DFT results

Within DFT (PBEsol), the band of the symmetric N-C stretch of CH3 bonded to N (one mode per cell) at the reacting site after the step SiMe3(NMe2) → SiMe3* + NMe2* on clean InAs(110) slab (1.6 nm² cell) (remark: the product may have lower forms) is found to have a mean length of the bonds involved in the stretch of 1.439 Å.

Within PBEsol on r2SCAN geometries, vacancy-assisted titanium migration in NbC (Fm$\bar{3}$m) (on Nb's site, paired with a vacancy of Nb) (remark: the same calculation in r2SCAN missed its lab check; the ideal crystal is unstable in this method) is found to have a diffusion activation energy at constant vacancy concentration of 5.32 eV.

The sulfur recoil atom in WS$_{2}$ (2H polytype, bonded to 3 W, 150-atom cell at 0 K, at r2SCAN+rVV10's lattice, kicked along [-0.18 -0.82 1 0.12], 50° from pointing at a bonded neighbour, on a line that passes 0.8 Å from the W atom 3.9 Å ahead, one trajectory after a recoil of 11.9 eV) was studied in r2SCAN molecular dynamics, where its displacement of the primary knock-on atom from its lattice site at 42.22 fs equals 1.94 Å, its displacement of the primary knock-on atom from its lattice site at 60.51 fs equals 2.14 Å, its displacement of the primary knock-on atom from its lattice site at 92.26 fs equals 2.16 Å, its displacement of the primary knock-on atom from its lattice site at 133.67 fs equals 1.61 Å, its displacement of the primary knock-on atom from its lattice site at 199.03 fs equals 2.16 Å and its displacement of the primary knock-on atom from its lattice site at 294.58 fs equals 1.77 Å.

An N atom (in C2H6NZr; bonded to 2 C and Zr) of the adsorbed product of the step O-H* + (O)2Zr(NMe2)2* → (O)3Zr(NMe2)* + HNMe2 (earlier: Zr(NMe2)4 binds at O-H and loses NMe2 as HNMe2, then the grafted group loses NMe2 as HNMe2 to another O-H) on surface-hydroxylated m-ZrO$_{2}$($\bar{1}$11) (4.5 OH_br/nm²) (coverage 0.75 per nm²) was studied in HSE06 ΔSCF on r2SCAN+rVV10 geometries (remark: its lab check passed, but had no case like this; the product may have lower forms), where its N 1s binding energy (referenced to the vacuum level of the adsorbate-free surface, calibrated to one measured line) equals 402.01 eV.